Simulation summary

Calculations on GeHf₂O₈Ti (space group Cmm2, no. 35) with DFT-PBEsol yield a lowest Γ-point phonon frequency excluding acoustic modes (imaginary reported as negative) of 76.42 cm^-1, a mean κ_lat (T = 300 K) of 6.091 W/m-K and an orientation-averaged phonon thermal conductivity at room temperature for isotopically pure material of 6.111 W/m-K.